- model structure 2 for the SiO2-on-Si(001) system, Si atom (bonded to 1 H at 1.58 Å, 1 O at 1.63 Å and 2 Si at 2.34 to 2.37 Å; bonded to the added H; 2.4 Å into the Si from the interface) at interstitial H (charge +1; 1.9 Å into the Si from the interface) in a stack: r2SCAN ΔSCF on HSE06 geometries (remark: atoms' shifts narrowly missed their lab check; one small model of the interface; the frozen core made Si's shifts 12% too large in test molecules) ΔBE (Si 2p, same atom, with defect minus without) 1.09 eV